r²SCAN predicts that rhombohedral SrMg2Au2Al2 [R-3m] has a mass density of 6.167 g/cc, an average nearest-neighbor distance ⟨d_NN⟩ of 2.791 Å, an a-axis length of 4.455 Å, a c lattice constant of 27.46 Å and an average Al-site bond length (10 nearest neighbors) of 2.997 Å.